Calculated properties

Ti8Si (I4/mmm, #139) by DFT (r2SCAN) => mean ε2 of the transitions between bands from 800 to 2500 nm 51.5, mean absorption of a small sphere in water from 700 to 1350 nm 5.0 μm² per μm³, mean absorption of a small sphere in water from 400 to 700 nm 13.7 μm² per μm³
Y2AuSi3 (Fmmm, #69) by DFT (r2SCAN) => mean ε2 of the transitions between bands from 800 to 2500 nm 22.3, mean absorption of a small sphere in water from 700 to 1350 nm 5.2 μm² per μm³, mean absorption of a small sphere in water from 400 to 700 nm 13.5 μm² per μm³